[DFT (LDA)] Zn4S2SeTe [P3m1], P3m1 order with 10% unlike pairs (remark: doubtful: it includes the strain energy of another functional's geometry): energy relative to the P3m1 order with 20% unlike pairs = 0.100 meV/atom
[DFT-PBE] In4PAs2Sb [P3m1, trigonal], P3m1 order with 10% unlike pairs (remark: doubtful: it includes the strain energy of another functional's geometry): energy relative to the P3m1 order with 20% unlike pairs = 0.059 meV/atom